Q: What does r2SCAN meta-GGA give for Ba8Zr3Sb4O24 [I4/mmm, #139] (calculated at 300 K)?
A: The lattice thermal conductivity (κl) along [100] is 4.2 W m⁻¹ K⁻¹, the κph ∥ b is 4.2 W m⁻¹ K⁻¹ and the lattice thermal conductivity along the c axis is 3.6 W m⁻¹ K⁻¹.